Crystal & Case & Functional & Remark & Result \\
\hline
isolated system of one neutral zinc atom and one neutral tin atom & lowest state found, positive when the dipole vector (− to +) points toward Sn & scalar-relativistic r2SCAN & - & electric dipole moment at an internuclear distance of 1.3 Å 0.07 D; electric dipole moment at an internuclear distance of 1.4 Å -0.17 D; electric dipole moment at an internuclear distance of 1.5 Å -0.40 D; electric dipole moment at an internuclear distance of 1.6 Å -0.60 D; electric dipole moment at an internuclear distance of 1.8 Å -0.92 D; electric dipole moment at an internuclear distance of 2 Å -1.16 D \\
gaseous MoO2(SiCl3)Cl & - & ωB97X-D3(BJ) & a species has a lower, rearranged form & electric dipole magnitude 1.07 D \\
gaseous SiH3(NEt2) & name: (diethylamino)silane & ωB97M-V without VV10//ωB97X-D3(BJ) & - & permanent dipole moment (PDM) 1.21 D \\
gaseous TiF4 & - & PBE0-D3(BJ) & - & dipole moment of the molecule, μ 0.00 D; E(HOMO) -12.50 eV; calculated E$_{LUMO}$ − E$_{HOMO}$ 9.49 eV; zero-point correction 25.0 kJ mol⁻¹; standard molar entropy at 298 K 307 J/(mol K); ω of the strongest IR band (harmonic) 805 cm-1 \\
gaseous MoO2I & name: iododioxomolybdenum & ωB97M-V without VV10//ωB97X-D3(BJ) & - & permanent dipole moment (PDM) 2.17 D \\
an isolated pair of neutral K and W atoms & lowest electronic state found, positive if the W end is positive & scalar-relativistic r2SCAN & - & electric dipole moment at an internuclear distance of 1.3 Å 0.02 D; electric dipole moment at an internuclear distance of 1.4 Å -0.45 D; electric dipole moment at an internuclear distance of 1.5 Å -1.01 D; electric dipole moment at an internuclear distance of 1.6 Å -1.89 D; electric dipole moment at an internuclear distance of 1.8 Å -5.70 D; electric dipole moment at an internuclear distance of 2 Å -5.89 D \\
gaseous RhCp(CO)(NCMe) & name: (acetonitrile)(carbonyl)(cyclopentadienyl)rhodium & ωB97M-V without VV10//ωB97X-D3(BJ) & - & permanent dipole moment (PDM) 5.96 D \\
gaseous B(CH2tBu)Cl2 & name: dichloro(neopentyl)borane & ωB97M-V without VV10//ωB97X-D3(BJ) & - & permanent dipole moment (PDM) 1.59 D \\